{"formula": "LiAu₅Al", "sg": "P4/mmm", "xc": "DFT-PBEsol", "electron-phonon resistivity at 300 K [μΩ cm]": 8.4}
{"formula": "LuTiGa", "sg": "P4/nmm", "xc": "DFT-r2SCAN", "electron-phonon resistivity at 300 K [μΩ cm]": 75.5}
{"formula": "Ti4AsInN2", "sg": "P-6m2", "case": "on the lattice of Ti4AuInN2", "xc": "DFT-r2SCAN", "electron-phonon resistivity at 300 K [μΩ cm]": 73.3}
{"formula": "BaCu₂Ni", "sg": "R3m", "xc": "DFT-PBEsol", "electron-phonon resistivity at 300 K [μΩ cm]": 12.3}
{"formula": "NbMo", "sg": "Fd-3m", "xc": "DFT-r2SCAN", "electron-phonon resistivity at 300 K [μΩ cm]": 5.3}
{"formula": "Ta₂SiP", "sg": "P4mm", "case": "on the lattice of W2SiP", "xc": "DFT-PBEsol", "electron-phonon resistivity at 300 K [μΩ cm]": 18.9}
{"formula": "C49 titanium disilicide", "xc": "DFT-r2SCAN", "electron-phonon resistivity at 300 K [μΩ cm]": 17.3, "experiment": "resistivity = 60 μΩ cm (C49)"}
{"formula": "YIrCoSi₂", "sg": "I-4m2", "case": "on the lattice of CaIrCoSi2", "xc": "DFT-PBEsol", "electron-phonon resistivity at 300 K [μΩ cm]": 18.9}
{"formula": "TiZrV2N4", "sg": "P3m1", "xc": "DFT-PBEsol", "electron-phonon resistivity at 300 K [μΩ cm]": 51.9}
{"formula": "ZrAgCd₂", "sg": "P4/mmm", "case": "on the lattice of ZrAgIn2", "xc": "DFT-PBEsol", "electron-phonon resistivity at 300 K [μΩ cm]": 43.2}
{"formula": "MgYNi₂Si₂", "sg": "P-3m1", "xc": "DFT-r2SCAN", "electron-phonon resistivity at 300 K [μΩ cm]": 20.7}
{"formula": "LaIr₂GeSi", "sg": "I4mm", "xc": "DFT-r2SCAN", "electron-phonon resistivity at 300 K [μΩ cm]": 17.3}